Calculated properties

GaBiO₃ [Pnma, #62] / DFT-r2SCAN (remark: has imaginary modes) / phonon ω_min (imaginary modes negative) -58 cm⁻¹ / phonon cutoff frequency 654 cm⁻¹
Ru₃Nb₂Ge₂ [R3m, #160] / DFT-HSE06 / high-frequency dielectric constant 23.3 / refractive index (RI) 4.82 / optical anisotropy Δn 0.105 / reflectance R (hν < E_g) 0.431 / electronic polarisability 23.3 Å³ per formula unit